Compound, Space group, Case, Method, Remark, Result
LaAuS2, P21/m, +3.6% uniaxial strain along [100], HSE06 hybrid DFT, -, "theoretical direct gap Eg,dir 2.309 eV"
ZnSr2O2Br2, "C2/m, No. 12", -, GGA-PBEsol, without LO-TO splitting, ω_max(Γ) 687 1/cm
indium nitride In2N, "R-3m, No. 166", -, HSE06+D3(BJ), -, E_f 0.3 eV/atom
Cd4Hg2Se4TeS, Cm, -, HSE06 hybrid DFT, -, E_f -0.6 eV/atom
AlSiCN, "P3m1, No. 156", at a pressure of 4 GPa, DFT-LDA, -, mean atomic volume 10 Å3/atom
cobalt gallium selenide CoGa2Se4, "I-42m, No. 121", in the MnGa2Se4 lattice, GGA-PBEsol, -, Γ-point frequency of the computational cell's topmost phonon branch 269.0 1/cm; maximum local spin moment 2.058 μ_B
silver gold aluminum oxide AgAuAl2O4, "P-3m1, No. 164", 2:2 superlattice, SCAN+rVV10, -, electron effective mass 0.66 m_0
CaS2, I4/mcm, -, PET-OMAD-S (machine-learned potential), -, mean atomic volume 20 Å3/atom
Y2AsPSe8, "C2, No. 5", -, rVV10, -, θD from the mean sound velocity 178.6 K
cesium sodium phosphide CsNa2P, "R3m, No. 160", -, GGA-PBEsol, -, K0 14 GPa
AgCuHgSiTe4, I-4, -, HSEsol, -, theoretical Eg 0.7 eV
ordered In0.8Ga0.2P0.8Sb0.2, "Imm2, No. 44", -, r²SCAN+SOC, -, "theoretical direct gap Eg,dir 0.337 eV"
KS, Immm, -, GGA-PBEsol, doubtful: it relaxed to a cell whose proportions differ from the given one's by over 8%, low-frequency dielectric constant 5
intermetallic HfPdCuIn, "F-43m, No. 216", biaxially strained by +1.5% in the (110) plane, r²SCAN-L, -, average DOS within approximately ±0.2 eV of the Fermi level 0.403 states/eV per atom; ⟨vF⟩ 5.118 10⁵ m/s; E_strained − E_unstrained 4.346 meV atom⁻¹; half-trace of the in-plane stress tensor (compression negative) 3.025 GPa
intermetallic BaGa3Sn, "I4mm, No. 107", -, HSE06 hybrid DFT, -, mean atomic volume 25 Å3/atom
Gd6TeO12, "R-3, No. 148", -, LDA+U, -, hole effective mass mh* harmonically averaged over directions 1.806 m_0; maximum local spin moment 6.856 μ_B
rubidium potassium gold phosphide RbK4AuP2, "R-3m, No. 166", -, GGA-PBEsol, -, mean atomic volume 30 Å3/atom
PtSBr2, P21/m, +1% biaxial strain in the (100) plane, r²SCAN+rVV10, without LO-TO splitting, ω_max(Γ) 390 1/cm
AuAgIn2O4, P-6m2, at 4 GPa, HISS, -, theoretical Eg 1.5 eV
Na2AgNbO4, I-42m, -, r²SCAN+D3(BJ), -, E_f -2.0 eV/atom
InGa2P2As, I-4m2, "+3.6% biaxial strain in the (001) plane, other dimensions held", GFN1-xTB (tight binding), -, E_strained − E_unstrained 26.54 meV atom⁻¹; half-trace of the in-plane stress tensor (compression negative) 4.597 GPa
TiCu2Ga, Fm-3m, -, PET-MAD-S 1.6 (machine-learned potential), -, E_f -0.3 eV/atom
linzhiite (iron disilicide), -, uniaxial strain ∥ [001]: -2%, r2SCAN meta-GGA, -, minimum optical phonon frequency ω_min at the Γ point (imaginary modes negative) 242.1 1/cm
CdHfO3, Cmcm, -, HSE06 hybrid DFT, -, theoretical Eg 4.2 eV